Computed values

Crystal, System, Theory, Remark, Result
Si0.5Ge0.5(100)-(2×1) with one F per dimer atom, "etch step F2(g) → F (on a further Ge) + F (on the site's own Ge), with none of the surface's bonds parted (the first reaction of F2 near the Ge-Si dimer bond of (*Ge)2(*SiF)GeF), 1.22 nm² cell", RPBE//r²SCAN+rVV10, not checked against measurements; a structure isn't fully relaxed; its electronic state is in doubt; one random arrangement of the alloy, E(product) − E(separated reactants) -3.65 eV
reaction Ru(CH3)Cp(CO)2* → Ru(CH3)Cp(CO)* + CO* on Ru(0001), -, RPBE//rev-vdW-DF2, this method puts whole depositions too far uphill, ΔE of reaction with adsorbates at infinite separation -0.80 eV
amorphous HfO2 with 6.7 OH per nm², "reaction C5H9O2* + H* → tBuCOOH at a full inhibitor layer of pivalic acid (bound by tBuCOOH + OH* → C5H9O2* + H2O; 3.3 per nm²), 1.19 nm² cell", HSE06-D3(BJ)//r²SCAN+rVV10, r2SCAN+rVV10 missed its lab check on layers' densities and losses; one patch of a glass that a learned potential made, reaction energy including product desorption 2.42 eV
OH-terminated amorphous Al2O3 (7.2 OH nm⁻²), "reaction OH* + CF3C2H4SH → C3H4F3S* + H2O, 1.11 nm² cell", r²SCAN+rVV10, not checked against measurements; one patch of a glass that a learned potential made; the slab has a lower form, "reaction energy before product desorption, relative to the separated reactants -0.95 eV; energy of the separated products relative to the separated reactants 0.01 eV; energy of desorption of the volatile product 0.95 eV"
CO2* dissociation to CO* + O* over ε-TaN(10-11) with N termination, -, optB88-vdW//rev-vdW-DF2, not checked against measurements, ΔE of reaction with adsorbates at infinite separation -0.98 eV
vitreous SiO2, "reaction Si-O + H2 → Si-H + H-O of one molecule with one Si-O bond, lowest found in a search over such bonds", r²SCAN on r²SCAN+rVV10 geometries, the same calculation in r2SCAN+rVV10 missed its lab check on reaction energies; a learned potential made the glass, "energy of reaction from the separated gas molecule and glass, negative when energetically favored 0.35 eV"
dissociation of adsorbed HF into adsorbed F and H on the Al-terminated γ-TiAl(110) surface, -, r²SCAN+rVV10//rev-vdW-DF2, not checked against measurements; the slab's lower magnetic state isn't used, ΔE of reaction with adsorbates at infinite separation -1.86 eV
the reaction SiHF3* → SiF3* + H* on Si-terminated IrSi(011) (axes b < a < c), -, optB88-vdW//rev-vdW-DF2, not checked against measurements, ΔE of reaction with adsorbates at infinite separation -1.14 eV
the reaction MoN* → Mo* + N* on Mo/N-terminated β-Mo2N(001), -, rev-vdW-DF2, this method puts whole depositions too far uphill, ΔE of reaction with adsorbates at infinite separation 0.24 eV
Ti(NH2)Cl3* → TiCl3* + NH2* on N/Ti-terminated TiN(100), -, RPBE//rev-vdW-DF2, this method puts whole depositions too far uphill, ΔE of reaction with adsorbates at infinite separation 1.40 eV
HCOOH(a) → HCOO(a) + H(a) on the Rh(111) surface with a preadsorbed carbon density of 4.0 atoms/nm², 1.01 nm² cell, r²SCAN+rVV10//rev-vdW-DF2, not checked against measurements; the slab's lower magnetic state isn't used, ΔE of reaction with adsorbates at infinite separation -0.34 eV
elementary step SiH3SiH2* + * → SiH3* + SiH2* on Mo(321), -, rev-vdW-DF2, not checked against measurements; an adsorbate has partly split, ΔE of reaction with adsorbates at infinite separation -1.20 eV
vitreous MgAl2O4, "reaction Al-O + H2O → Al-OH + H-O of one molecule with one Al-O bond, mean over 3 typical bonds", PBE0-D3(BJ) on r²SCAN+rVV10 geometries, the same calculation in r2SCAN+rVV10 missed its lab check on reaction energies; a learned potential made the glass; the search is unsure in glasses with a metal; many such bonds gave no path; at some sites the attacked bond doesn't fully break; at some sites it includes a lasting rearrangement of the glass, "energy of reaction from the separated gas molecule and glass, negative when energetically favored 0.30 eV"
"GaN(0001), with OH on three in four of the top Ga atoms and H2O on the rest", "reaction O-H* + MoO2Cl2 → O-MoO2Cl* + HCl (first ligand exchange), 1.05 nm² cell", RPBE//r²SCAN+rVV10, not checked against measurements; the polar slab has an unscreened field, "reaction energy for the lowest-energy site found, between separated reactants and separated products 0.22 eV"
"loss of one N atom from adsorbed HCN to the Cu(111) surface, leaving CH* and N*", -, rev-vdW-DF2, not checked against measurements, ΔE of reaction with adsorbates at infinite separation 1.71 eV
dissociation of adsorbed C2H6 into 2 adsorbed CH3 on the Al/Co-terminated CoAl(110) surface, -, r²SCAN+rVV10//rev-vdW-DF2, not checked against measurements; the slab's lower magnetic state isn't used, ΔE of reaction with adsorbates at infinite separation -0.50 eV